Calculated properties

Compound, Symmetry, System, Theory, Remark, Result
BiCuSF2, Cmcm, -, r2SCAN, -, highest infrared-active longitudinal optical mode frequency 453 cm⁻¹
MgInVO₄, P4₁22, at 300 K, r2SCAN+U, -, phonon frequency below which 50% of the heat is carried for a grain size of 100 nm 91 cm⁻¹; phonon frequency below which 90% of the heat is carried for a grain size of 100 nm 242 cm⁻¹
K₆Si₂O₇, P2₁/c, negative charge carriers (e⁻), HSE06 + spin-orbit coupling, -, peak relaxation-time-normalized power factor at 300 K 2.9 ×10¹⁰ W/(m K² s); peak relaxation-time-normalized power factor at 600 K 8.0 ×10¹⁰ W/(m K² s); peak relaxation-time-normalized power factor at 900 K 15 ×10¹⁰ W/(m K² s)
Y₃BiS₆, R3̄, at 600 K, r2SCAN+rVV10, -, median free path ℓ of the phonons that carry heat 42 nm; median speed of heat-carrying phonons 2.1 km/s; median phonon scattering time for heat-carrying modes 14 ps
YAgSe₂, P2₁2₁2₁, -, r2SCAN, signs depend on the cell's orientation, Pockels coefficient r63 1.47 pm/V; Pockels coefficient r41 1.42 pm/V; Pockels coefficient r52 1.17 pm/V
samarium stannate, Fd3̄m, at 300 K, r2SCAN, -, median free path ℓ of the phonons that carry heat 87 nm; median speed of heat-carrying phonons 3.4 km/s; median phonon scattering time for heat-carrying modes 20 ps
SrZn₂O₃, Immm, -, r2SCAN, -, rms vibrational amplitude of O in the a direction at 298 K 0.095 angstrom; root-mean-square displacement of oxygen atoms along b at 298 K 0.087 angstrom; rms displacement of O along c at 298 K 0.081 angstrom
BaNi(SO₄)₂, C2/m, -, r2SCAN+U, -, S–O nearest-neighbor distance 1.45 angstrom; Ni–O nearest-neighbor distance 2.01 angstrom; Ba–O nearest-neighbor distance 2.74 angstrom
TbCl₂F, C2/c, at 300 K, r2SCAN, -, phonon frequency below which 50% of the heat is carried 55 cm⁻¹; phonon frequency below which 90% of the heat is carried 184 cm⁻¹
orthorhombic Y2W3O12, Pbcn, electrons, r2SCAN + spin-orbit coupling, -, 900 K Seebeck coefficient when doped to 1e+18 carriers per cubic centimeter -724 μV/K; 900 K Seebeck coefficient when doped to 1e+19 carriers per cubic centimeter -525 μV/K; 900 K Seebeck coefficient when doped to 1e+20 carriers per cubic centimeter -327 μV/K; 900 K Seebeck coefficient when doped to 1e+21 carriers per cubic centimeter -133 μV/K
barium tetrachloroaluminate, P2/c, -, r2SCAN+rVV10, -, average self-force constant of Ba 71 N/m; average self-force constant of Al 269 N/m; average self-force constant of Cl 93 N/m
thallium tetrafluoroaluminate, I4/mcm, hole transport, r2SCAN + spin-orbit coupling, -, 600 K Seebeck coefficient when doped to 1e+18 carriers per cubic centimeter 750 μV/K; 600 K Seebeck coefficient when doped to 1e+19 carriers per cubic centimeter 552 μV/K; 600 K Seebeck coefficient when doped to 1e+20 carriers per cubic centimeter 354 μV/K; 600 K Seebeck coefficient when doped to 1e+21 carriers per cubic centimeter 162 μV/K
indium vanadate-III, -, -, r2SCAN, -, specific heat (300 K) 0.481 J/(g K)
Ba₄Bi₃InO₁₂, Im3̄m, -, r2SCAN, -, formation energy from the elements -2.1 eV atom⁻¹
CaTi₂SnO₆, Amm2, -, r2SCAN, -, rms vibrational amplitude of Sn in the a direction at 298 K 0.080 angstrom; root-mean-square displacement of tin atoms along b at 298 K 0.085 angstrom; rms displacement of Sn along c at 298 K 0.087 angstrom; rms vibrational amplitude of O in the a direction at 298 K 0.086 angstrom; root-mean-square displacement of oxygen atoms along b at 298 K 0.083 angstrom; rms displacement of O along c at 298 K 0.102 angstrom
Zr6AlTe2, P-62m, -, r2SCAN, -, root-mean-square displacement of Zr along one axis at 0 K 0.039 angstrom; root-mean-square displacement of Al along one axis at 0 K 0.052 angstrom; root-mean-square displacement of Te along one axis at 0 K 0.035 angstrom